DFT results

Crystal, Space group, System, Theory, Remark, Result
Si₃Sn(101̄0), "P3̄m1, #164", "14.0 Å film, hydrogen-capped", revTPSS, doubtful: it includes the strain energy of another functional's geometry, E_surf with the bulk solid and H₂ molecules as reference states 0.043 J/m²
Bi₂GaIn(001), "P4̄m2, #115", 9.5 Å film, DFT (LDA), -, surface energy γ 0.36 J/m²